r2SCAN+rVV10 run on α-cristobalite SiO2(101) with 4.9 single silanols per nm², band of the rock of CH3 bonded to C (mixed with the skeletal bend at N bonded to two C and Hf; the 7th highest in wavenumber of 7 such; one mode per cell) at the reacting site after the step O-H* + Hf(NEt2)4 → O-Hf(NEt2)3* + HNEt2, 1.6 nm² cell (remark: such values missed their lab check in r2SCAN+rVV10; the product may have lower forms; less sure, as it couples to atoms that were held) finished: harmonic wavenumber = 374 cm-1, harmonic wavenumber with D in place of H = 321 cm-1
r2SCAN+rVV10 run on (0001) face of beta-Si3N4 carrying 6.0 NH2 sites and 6.0 NH sites per nm², gain peak (mostly the scissor of NH2 bonded to Si) in the infrared difference spectrum (after less before, reacting groups only, field normal to the surface, 20 cm-1 line width) of the step N-HfCl3* + NH3 → N-HfCl2(NH2)* + HCl (earlier: HfCl4 binds at N-H and loses Cl as HCl), lateral cell size 1.5 nm² (remark: such values missed their lab check in r2SCAN+rVV10; the product may have lower forms) finished: harmonic wavenumber = 1598 cm-1
rev-vdW-DF2 run on hydroxylated m-HfO2(001) surface at a bridging OH coverage of 7.6 nm⁻², band of the O-H stretch of hydrogen-bonded OH bonded to two Hf (the higher in wavenumber of 2 such; one mode per cell) at the reacting site after the step O-H* + O-HfCl3* → (O)2HfCl2* + HCl (earlier: HfCl4 binds at O-H and loses Cl as HCl; one surface proton had also moved), lateral cell size 1.1 nm² (remark: such values missed their lab check in r2SCAN+rVV10; the product may have lower forms) finished: harmonic wavenumber = 3166 cm-1
PBEsol run on H-terminated Si(111) (apart from the reaction site), band of the Si-H stretch of SiH3 bonded to Si (one mode per cell) at the reacting site after the step Si2H6(g) → Si2H5* + H* (at two neighbouring top atoms (bare Si and bare Si)), lateral cell size 1.2 nm² (remark: the product may have lower forms) finished: harmonic wavenumber = 2151 cm-1